DFT results

According to r²SCAN+rVV10, C₂H₆N₄S (space group P-1) has a splitting of the top two valence bands of 0.00 eV.
At the r²SCAN+rVV10 level, YLa₃As₄ (space group Cmmm) shows a distance between the nearest yttrium and arsenic atoms of 2.99 Å and a distance between the nearest lanthanum and arsenic atoms of 3.04 Å.
At the HSE06 with spin–orbit coupling level, SnBeAg₂Te₄ (space group I-42m) shows a smallest principal electron effective mass of 0.19 m₀, a largest principal electron effective mass of 0.53 m₀, a m*_DOS (electrons) of 0.44 m₀ and an effective density of states at the conduction band edge at room temperature of 7.4e+18 per cm³.
According to r²SCAN, CrTlGeS₃ (space group P2₁/m) has a μ_0M of 0.26 T.
According to r²SCAN, Zn₅Pd₄Mn (space group P4/mmm) has an average volume of manganese atoms by Bader partitioning of 13.1 Å3, an average volume of palladium atoms by Bader partitioning of 16.9 Å3 and an average volume of zinc atoms by Bader partitioning of 11.9 Å3.
According to r²SCAN, V6CrAl2 (space group P-3m1) has an absolute value of eQV_zz/h at the aluminum nucleus of 4.31 MHz and a highest nuclear quadrupole resonance frequency of aluminum of 1.27 MHz.
At the r²SCAN level, IrNi₃La₃ (space group Cmcm) shows an interband part of Im ε(ω) at a photon energy of 0.5 eV of 65, an interband part of Im ε(ω) at a photon energy of 0.75 eV of 48, an interband part of Im ε(ω) at a photon energy of 1 eV of 34, an interband part of Im ε(ω) at a photon energy of 1.25 eV of 32, an interband part of Im ε(ω) at a photon energy of 1.5 eV of 26 and an interband part of Im ε(ω) at a photon energy of 2 eV of 25.
At the r²SCAN level, Au₂V₃ (space group I4/mmm) shows a d_NN(V–V) of 2.59 Å and a distance between the nearest vanadium and gold atoms of 2.72 Å.
At the r²SCAN level, MgRb₂CsF₅ (space group Immm) shows an E_above_hull of 12 meV atom⁻¹, a cohesive energy E_c of 4.16 eV per atom and a crystal density of 4.20 g/cc.
According to r²SCAN shifted to the HSE06 gap, kesterite-type SnCoCu₂Se₄ has a static refractive index n(0) of 3.36, a high-frequency relative permittivity of 11.3, a real refractive index (589 nm) of 3.60, a Δn (long-wavelength limit) of 0.030, a birefringence at a wavelength of 589 nm of 0.703 and a direct absorption onset at α = 1 μm⁻¹ of 1.17 eV.
According to r²SCAN, SnPd₂La (space group P6₃/mmc) has a L* value of 65, an a* (CIELAB colour) of 5, a CIELAB b* of -2 and a chroma C* of 6.
According to r²SCAN, Ti5Mn4Ru (space group P4/mmm) has a m(Ru) of 0.16 μ_B.
At the r²SCAN level, RuFe₃V₄ (space group P4/mmm) shows a μ_0M of 0.37 T and a spin polarization at the Fermi level of 41 %.
According to r²SCAN+U, TiLi₄F₇ (space group Imm2) has a CBM effective mass of 38.00 m₀.
According to HSE06, VAl₂La₃O₉ (space group C2/m) has a computed VBM–CBM gap of 2.69 eV.
At the r²SCAN level, Y2Pt4AuGa3 (space group P-4m2) shows a width of the energy range where the principal components of Re ε differ in sign of 0.00 eV and an average interband contribution to Im(ε) in the 800–2500 nm range of 44.
At the r²SCAN+U level, Cs2KMn3F12 (space group C2/c) shows a CBM effective mass of 16.00 m₀.
At the r²SCAN level, ZrHf₂Ca₃P₆ (space group C2/m) shows a computed E_g (with SOC) of 0.00 eV.
At the r²SCAN+rVV10 level, C₁₉H₁₈O₂ (space group Cc) shows an effective mass of electrons along the crystallographic c axis of 4.5 m₀, an electron effective mass m* parallel to the reciprocal axis a* of 22 m₀ and an electron effective mass along b of 28 m₀.
At the r²SCAN+U level, MoMnBa₂O₆ (space group R-3m) shows an E(VB) − E(VB−1) in the spin channel of the valence-band maximum of 0.01 eV.
According to r²SCAN, Rh₂NiCaB (space group P4/mmm) has a mean Bader charge on calcium atoms of 1.32 e, a mean Bader charge on nickel atoms of -0.06 e, a mean Bader charge on rhodium atoms of -0.52 e and a mean Bader charge on boron atoms of -0.23 e.
According to r²SCAN+rVV10, Nb₃SeBr₃Cl₄ (space group P3m1) has a volume of 24.1 A^3/atom.
At the r²SCAN shifted to the HSE06 gap level, Ba₄CaCu₂O₉C (space group Amm2) (remark: Its Cu is formally divalent, but has no moment here. Opposed spins weren't tried, and may lie lower and have a far wider gap, so this state and its values may be false) shows a refractive index at 589 nm for light polarized along a of 1.92, a refractive index n_b at 589 nm of 2.03 and a real part of the refractive index for E ∥ c at 589 nm of 2.05.
According to r²SCAN, Zn₃Au₂CuSc₃ (space group P-62m) has a spectral reflectance R(λ) at 450 nm of 50 %, a spectral reflectance R(λ) at 550 nm of 58 %, a spectral reflectance R(λ) at 633 nm of 62 % and a spectral reflectance R(λ) at 650 nm of 62 %.